First-principles data

| Crystal | System | Functional | Remark | TS Ru···C distance (bond cleavage) [Å] | TS imaginary mode frequency with a frozen slab (absolute value) [cm-1] | Total net Bader charge of the adsorbed species in the TS geometry [e] | ΔZPE‡ (forward) [eV] |
|---|---|---|---|---|---|---|---|
| the reaction Ru(Me-amd)2(CO)2* → Ru(Me-amd)2(CO)* + CO* on Al/Ru-terminated RuAl(110) | Me-amd: N,N'-dimethylacetamidinate | rev-vdW-DF2 | the barrier may be too low, as DFT didn't follow the whole path | 2.43 | 80 | -1.62 | -0.02 |